Compound, Space group, Method, Result
Hf2Pt2SnGe, Pm, r2SCAN meta-GGA, "tin 5p occupation number per atom 3.1; tin 5p band centre (filled states only, valence band top at zero) -3.02 eV; germanium 4s occupation number per atom 1.4; germanium 4s band centre (filled states only, valence band top at zero) -8.79 eV; germanium 4p occupation number per atom 3.1; germanium 4p band centre (filled states only, valence band top at zero) -3.03 eV"
Na2UHf2Te6, C2/m, r2SCAN+rVV10, tellurium 5p occupation number per atom 4.6; centroid of the occupied Te 5p PDOS (E_F = 0) -3.43 eV
La3PdSn3, C2/m, r2SCAN meta-GGA, lanthanum 5d occupation number per atom 2.1; centroid of the occupied La 5d PDOS (E_F = 0) -1.87 eV; lanthanum 4f occupation number per atom 0.1; centroid of the occupied La 4f PDOS (E_F = 0) -1.47 eV; palladium 4d occupation number per atom 9.3; centroid of the occupied Pd 4d PDOS (E_F = 0) -3.00 eV
Sr3TlBi2, Immm, r2SCAN+rVV10, bismuth 6p occupation number per atom 4.6; centroid of the occupied Bi 6p PDOS (E_F = 0) -1.34 eV
C15H13ClN2O2S, P-1, r2SCAN+rVV10, "nitrogen 2p occupation number per atom 3.5; nitrogen 2p band centre (filled states only, valence band top at zero) -6.38 eV; sulfur 3p occupation number per atom 4.4; sulfur 3p band centre (filled states only, valence band top at zero) -1.57 eV; chlorine 3p occupation number per atom 5.0; chlorine 3p band centre (filled states only, valence band top at zero) -3.55 eV"
CaMgIn6, P4/mmm, r2SCAN meta-GGA, indium 5s occupation number per atom 1.3; centroid of the occupied In 5s PDOS (E_F = 0) -5.01 eV; indium 5p occupation number per atom 2.1; centroid of the occupied In 5p PDOS (E_F = 0) -3.08 eV
LiUGeO5, C2/c, r2SCAN+U, "germanium 4p occupation number per atom 0.9; germanium 4p band centre (filled states only, valence band top at zero) -4.74 eV; oxygen 2p occupation number per atom 4.8; oxygen 2p band centre (filled states only, valence band top at zero) -2.97 eV"
tetragonal SrBi2Ta2O9, -, r2SCAN meta-GGA, "oxygen 2p occupation number per atom 5.0; oxygen 2p band centre (filled states only, valence band top at zero) -2.49 eV"
Ba2BiAlTe5, Cmc2_1, r2SCAN+rVV10, "tellurium 5s occupation number per atom 1.8; tellurium 5s band centre (filled states only, valence band top at zero) -10.06 eV; tellurium 5p occupation number per atom 4.8; tellurium 5p band centre (filled states only, valence band top at zero) -1.53 eV"
Na2PuSnS4, P2/m, r2SCAN meta-GGA, plutonium 6d occupation number per atom 2.1; plutonium 5f occupation number per atom 5.3; centroid of the occupied Pu 5f PDOS (E_F = 0) -0.80 eV; tin 5s occupation number per atom 1.6; centroid of the occupied Sn 5s PDOS (E_F = 0) -5.92 eV; tin 5p occupation number per atom 1.7
K2EuO3, C2/c, r2SCAN meta-GGA, "oxygen 2p occupation number per atom 4.9; oxygen 2p band centre (filled states only, valence band top at zero) -1.56 eV"
Sc6CrGa2, P-62m, r2SCAN meta-GGA, gallium 4p occupation number per atom 2.8; centroid of the occupied Ga 4p PDOS (E_F = 0) -1.85 eV